Calculated properties

Q: What does rev-vdW-DF2 on r2SCAN+rVV10 geometries give for one Cl2 molecule in amorphous-phase Si4O5N2 (at one cell's limiting aperture, a ring window of 8 Si, 3 N and 5 O atoms, centered 2.13 Å from the closest atom of the undeformed glass, nearest contact Cl–O 2.57 Å) (remark: not checked against measurements; a learned potential made the glass; for the intact gas, which may also react with the glass)?
A: The permeation barrier (highest point on the lowest-barrier path through the glass, relative to the free gas) is 4.15 eV and the activation energy for diffusion, from the most stable site to the top of the easiest path through the glass is 3.94 eV.

Task: estimate the PBE0-D3(BJ) on r2SCAN+rVV10 geometries result for one Xe atom in amorphous SiO2 with one OH group to six Si (modelled as Si36O75H6) (at one cell's bottleneck, in a ring of 9 Si and 9 O atoms, centred 0.57 Å from the nearest atom of the undisturbed glass, closest contact Xe to H 2.67 Å) (remark: not checked against measurements; the glass is a bond-switching model).
Answer: permeation barrier (highest point on the lowest-barrier path through the glass, relative to the free gas) 2.97 eV and activation energy for diffusion, from the most stable site to the top of the easiest path through the glass 3.29 eV

Q: What does PBE0-D3(BJ) on r2SCAN+rVV10 geometries give for one HCl molecule in borophosphosilicate glass with three B and two P to 14 Si (modelled as Si28B6P4O75) (remark: not checked against measurements; the glass is a bond-switching model; for the intact gas, which may also react with the glass; in some cells the gas reacts beyond the saddle, or the top is approximate, as no saddle converged)?
A: The median of ETS − E_gas for permeation over 5 cells (TS: highest point of the easiest path through the glass, gas: free-gas reference state) is 1.02 eV and the diffusion energy barrier ΔE_diff (top of the easiest pathway through the glass, with the lowest-energy site as zero), median value for 5 cells is 1.53 eV.

Task: estimate the PBE0-D3(BJ) on r2SCAN+rVV10 geometries result for one triplet O2 molecule in porous organosilicate glass (SiCOH) with two methyl groups to three Si (modelled as Si27C18O45H54) (at one cell's bottleneck, centred 2.62 Å from the nearest atom of the undisturbed glass, closest contact O to H 2.75 Å) (remark: not checked against measurements; the glass is a bond-switching model; the search can miss sites where the gas takes an electron or reacts; a lower path may be missing; the top is approximate, as no saddle converged).
Answer: permeation barrier (highest point on the lowest-barrier path through the glass, relative to the free gas) -0.14 eV and activation energy for diffusion, from the most stable site to the top of the easiest path through the glass 0.03 eV

Q: What does PBE0-D3(BJ) on r2SCAN+rVV10 geometries give for one Kr atom in amorphous-phase AlN (bottleneck of one cell, d(center–nearest atom) = 1.99 Å in the unperturbed host, guest–host d_min = 2.35 Å for Kr···Al) (remark: not checked against measurements; a learned potential made the glass; bonds of the glass change; a lower path may be missing)?
A: The permeation barrier (highest point on the lowest-barrier path through the glass, relative to the free gas) is 8.05 eV and the activation energy for diffusion, from the most stable site to the top of the easiest path through the glass is 4.24 eV.

Task: estimate the r2SCAN on r2SCAN+rVV10 geometries result for one NO molecule in fluorosilicate glass (SiOF) with 7% F (modelled as Si36F8O68) (at one cell's bottleneck, centred 2.49 Å from the nearest atom of the undisturbed glass, closest contact N to F 2.58 Å) (remark: not checked against measurements; the glass is a bond-switching model; the search can miss sites where the gas takes an electron or reacts).
Answer: permeation barrier (highest point on the lowest-barrier path through the glass, relative to the free gas) 0.22 eV and activation energy for diffusion, from the most stable site to the top of the easiest path through the glass 0.36 eV

Task: estimate the rev-vdW-DF2 on r2SCAN+rVV10 geometries result for one NH3 molecule in amorphous SiBCN network in which 8% of the atoms are hydrogen (simulation cell Si28B24N54C8H10) (bottleneck of one cell, d(center–nearest atom) = 1.35 Å in the unperturbed host, guest–host d_min = 1.63 Å for N···H) (remark: not checked against measurements; the glass is a bond-switching model; for the intact gas, which may also react with the glass; the gas only turns or shifts at the saddle; the barrier is only a lower bound for its path; a lower path may be missing).
Answer: permeation barrier (highest point on the lowest-barrier path through the glass, relative to the free gas) 0.67 eV and activation energy for diffusion, from the most stable site to the top of the easiest path through the glass 2.37 eV

Q: What does PBE0-D3(BJ) on r2SCAN+rVV10 geometries give for one Ne atom in carbon-bridged OSG (SiCOH) with bridging CH2:O = 1:3 (model Si32C16O48H32) (remark: not checked against measurements; the glass is a bond-switching model)?
A: The median of ETS − E_gas for permeation over 5 cells (TS: highest point of the easiest path through the glass, gas: free-gas reference state) is 0.28 eV and the diffusion energy barrier ΔE_diff (top of the easiest pathway through the glass, with the lowest-energy site as zero), median value for 5 cells is 0.35 eV.

Task: estimate the PBE0-D3(BJ) on r2SCAN+rVV10 geometries result for one Kr atom in standard-density a-SiO2 network prepared by the bond-switch technique (diffusion bottleneck of a single cell, in an Si7O7 ring, centered 2.3 Å from the closest atom of the guest-free glass, closest contact d(Kr–O) = 2.68 Å) (remark: the same calculation in r2SCAN+rVV10 missed its lab check on average over such films; the glass is a bond-switching model).
Answer: permeation barrier (highest point on the lowest-barrier path through the glass, relative to the free gas) 1.55 eV and activation energy for diffusion, from the most stable site to the top of the easiest path through the glass 1.65 eV

Q: What does PBE0-D3(BJ) on r2SCAN+rVV10 geometries give for one N2 molecule in amorphous-phase Al2O3 (bottleneck of one cell, d(center–nearest atom) = 1.65 Å in the unperturbed host, guest–host d_min = 1.89 Å for N···Al) (remark: not checked against measurements; a learned potential made the glass; bonds of the glass change; for the intact gas, which may also react with the glass; the gas only turns or shifts at the saddle; the gas is partly an ion, which semilocal DFT favours; a lower path may be missing)?
A: The permeation barrier (highest point on the lowest-barrier path through the glass, relative to the free gas) is 5.56 eV and the activation energy for diffusion, from the most stable site to the top of the easiest path through the glass is 4.95 eV.

Task: estimate the PBE0-D3(BJ) on r2SCAN+rVV10 geometries result for one H2 molecule in amorphous SiN:H network in which H makes up 20% of the atoms (Si44N62H26 cell) (remark: not checked against measurements; the glass is a bond-switching model).
Answer: median of ETS − E_gas for permeation over 5 cells (TS: highest point of the easiest path through the glass, gas: free-gas reference state) 0.79 eV and diffusion energy barrier ΔE_diff (top of the easiest pathway through the glass, with the lowest-energy site as zero), median value for 5 cells 0.84 eV

Q: What does r2SCAN+rVV10 give for one Xe atom in a-SiCN:H with 39 at.% H (modeled as Si36N22C28H54) (at the limiting constriction of one cell, ringed by 12 Si, 5 C and 7 N atoms, centre 1.47 Å from the nearest atom of the unperturbed matrix, nearest contact Xe–H at 2.54 Å) (remark: not checked against measurements; the glass is a bond-switching model)?
A: The permeation barrier (highest point on the lowest-barrier path through the glass, relative to the free gas) is 3.11 eV, the activation energy for diffusion, from the most stable site to the top of the easiest path through the glass is 3.50 eV and the zero-point contribution to the permeation barrier is 0.02 eV.

Q: What does PBE0-D3(BJ) on r2SCAN+rVV10 geometries give for one CH4 molecule in amorphous hydrogenated silicon carbide (a-SiC:H) containing 42 at.% hydrogen (Si40C44H60 model) (single-cell bottleneck, ring: 10 Si + 10 C, centre to nearest atom of unperturbed glass: 1.29 Å, shortest contact: H–H 1.69 Å) (remark: not checked against measurements; the glass is a bond-switching model)?
A: The permeation barrier (highest point on the lowest-barrier path through the glass, relative to the free gas) is 2.42 eV and the activation energy for diffusion, from the most stable site to the top of the easiest path through the glass is 2.39 eV.

Task: estimate the r2SCAN on r2SCAN+rVV10 geometries result for one NH3 molecule in amorphous phosphosilicate with a 1:8 phosphorus-to-silicon atom ratio (represented by Si32P4O74) (one cell's bottleneck, ring atoms: 11 Si + 1 P + 12 O, center to nearest atom of undisturbed glass: 1.79 Å, shortest contact: N–Si 1.94 Å) (remark: not checked against measurements; the glass is a bond-switching model).
Answer: permeation barrier (highest point on the lowest-barrier path through the glass, relative to the free gas) 0.32 eV and activation energy for diffusion, from the most stable site to the top of the easiest path through the glass 0.78 eV

Task: estimate the r2SCAN+rVV10 result for one N2 molecule in amorphous-phase HfSiO4 (one cell's bottleneck, ring atoms: 3 Hf + 4 Si + 7 O, center to nearest atom of undisturbed glass: 1.52 Å, shortest contact: N–Hf 2.27 Å) (remark: not checked against measurements; a learned potential made the glass).
Answer: permeation barrier (highest point on the lowest-barrier path through the glass, relative to the free gas) 1.78 eV, activation energy for diffusion, from the most stable site to the top of the easiest path through the glass 2.13 eV and zero-point contribution to the permeation barrier 0.08 eV

Q: What does rev-vdW-DF2 on r2SCAN+rVV10 geometries give for one triplet O2 molecule in amorphous SiOCN network in which 11% of the atoms are hydrogen (simulation cell Si40O40N18C10H14) (at one cell's bottleneck, in a ring of 11 Si, 1 C, 3 N and 7 O atoms, centred 2.2 Å from the nearest atom of the undisturbed glass, closest contact O to H 2.36 Å) (remark: not checked against measurements; the glass is a bond-switching model; the search can miss sites where the gas takes an electron or reacts)?
A: The permeation barrier (highest point on the lowest-barrier path through the glass, relative to the free gas) is 0.14 eV and the activation energy for diffusion, from the most stable site to the top of the easiest path through the glass is 0.41 eV.

Q: What does rev-vdW-DF2 on r2SCAN+rVV10 geometries give for one HCl molecule in organosilica glass (SiCOH) with Si:CH3 = 3:1 (model composition Si30C10O55H30) (at one supercell's bottleneck, with a closest H–H contact of 1.78 Å and its centre 1.48 Å from the nearest atom of the empty host) (remark: not checked against measurements; the glass is a bond-switching model; the top is approximate, as no saddle converged)?
A: The permeation barrier (highest point on the lowest-barrier path through the glass, relative to the free gas) is 0.04 eV and the activation energy for diffusion, from the most stable site to the top of the easiest path through the glass is 0.46 eV.

Task: estimate the r2SCAN on r2SCAN+rVV10 geometries result for one H2 molecule in amorphous Si2N2O (remark: not checked against measurements; a learned potential made the glass).
Answer: median of ETS − E_gas for permeation over 5 cells (TS: highest point of the easiest path through the glass, gas: free-gas reference state) 1.29 eV and diffusion energy barrier ΔE_diff (top of the easiest pathway through the glass, with the lowest-energy site as zero), median value for 5 cells 1.24 eV

Q: What does rev-vdW-DF2 on r2SCAN+rVV10 geometries give for one Ar atom in amorphous ZrO2 (at one cell's bottleneck, in a ring of 5 Zr and 5 O atoms, centred 1.75 Å from the nearest atom of the undisturbed glass, closest contact Ar to O 2.45 Å) (remark: not checked against measurements; a learned potential made the glass; bonds of the glass change; a lower path may be missing)?
A: The permeation barrier (highest point on the lowest-barrier path through the glass, relative to the free gas) is 5.22 eV and the activation energy for diffusion, from the most stable site to the top of the easiest path through the glass is 3.78 eV.

Q: What does r2SCAN+rVV10 give for one N2 molecule in amorphous-phase Ta2O5 (diffusion bottleneck of a single cell, in an Ta5O5 ring, centered 1.31 Å from the closest atom of the guest-free glass, closest contact d(N–O) = 2.41 Å) (remark: not checked against measurements; a learned potential made the glass; bonds of the glass change)?
A: The permeation barrier (highest point on the lowest-barrier path through the glass, relative to the free gas) is 3.33 eV, the activation energy for diffusion, from the most stable site to the top of the easiest path through the glass is 3.70 eV and the zero-point contribution to the permeation barrier is 0.07 eV.

Q: What does r2SCAN+rVV10 give for one H2 molecule in amorphous-phase GeS2 (diffusion bottleneck of a single cell, in an Ge9S8 ring, centered 2.37 Å from the closest atom of the guest-free glass, closest contact d(H–S) = 2.49 Å) (remark: not checked against measurements; a learned potential made the glass; the top is approximate, as no saddle converged)?
A: The permeation barrier (highest point on the lowest-barrier path through the glass, relative to the free gas) is 0.28 eV, the activation energy for diffusion, from the most stable site to the top of the easiest path through the glass is 0.38 eV and the zero-point contribution to the permeation barrier is 0.08 eV.

Q: What does PBE0-D3(BJ) on r2SCAN+rVV10 geometries give for one CO2 molecule in amorphous carbon hydrogenated to 36 at.% H (model composition C96H54) (one simulation cell's bottleneck, ring of 24 C atoms, centered 2.03 Å from the closest atom of the pristine glass, closest contact O···H = 1.91 Å) (remark: not checked against measurements; the glass is a bond-switching model; for the intact gas, which may also react with the glass)?
A: The permeation barrier (highest point on the lowest-barrier path through the glass, relative to the free gas) is 0.88 eV and the activation energy for diffusion, from the most stable site to the top of the easiest path through the glass is 1.26 eV.

Task: estimate the PBE0-D3(BJ) on r2SCAN+rVV10 geometries result for one N2 molecule in hydrogenated amorphous silicon carbonitride (SiCN:H) with 21% H (modelled as Si46N32C26H28) (at one cell's bottleneck, centred 1.21 Å from the nearest atom of the undisturbed glass, closest contact N to H 1.93 Å) (remark: not checked against measurements; the glass is a bond-switching model; for the intact gas, which may also react with the glass; the gas only turns or shifts at the saddle; the gas is partly an ion, which semilocal DFT favours).
Answer: permeation barrier (highest point on the lowest-barrier path through the glass, relative to the free gas) 4.39 eV and activation energy for diffusion, from the most stable site to the top of the easiest path through the glass 4.61 eV